{"compound": "trigonal Al4NP2As", "space_group": "P3m1, #156", "method": "MACE-MPA-0 (machine-learned potential)", "shear modulus (Hill average) [GPa]": 36.33, "Young's modulus (Hill average) [GPa]": 96.52, "elastic constant C11 [GPa]": 129.8, "elastic constant C12 [GPa]": 68.62, "elastic constant C13 [GPa]": 66.13, "elastic constant C33 [GPa]": 194.7}
{"compound": "Au2InAlSSe3", "space_group": "P1", "method": "PET-OMAD-S (machine-learned potential)", "formation energy [eV/atom]": -0.4}